* polar HfO2 with an O_3c vacancy next to Si and Al (Δμ(O) = −1.5 eV): VASP (PBEsol, Makov-Payne) first-electron relaxation energy 1.53 eV, optical trap depth of the first electron 2.50 eV, correlation energy U of the defect center -0.544 eV, E_b 2.19 eV
* fourfold-coordinated O adjacent to Sn and Nb in Y2O3 at Δμ(O) = −3 eV: VASP (PBEsol, Makov-Payne) first-electron relaxation energy 1.12 eV, optical trap depth of the first electron 2.88 eV, correlation energy U of the defect center -0.415 eV
* defect complex of a threefold-coordinated vacancy with adjacent silicon and scandium impurities in ZrO2 at Δμ(O) = −3 eV: HSE06 first-electron relaxation energy 0.988 eV, optical trap depth of the first electron 1.72 eV, correlation energy U of the defect center -0.665 eV, E_b 1.72 eV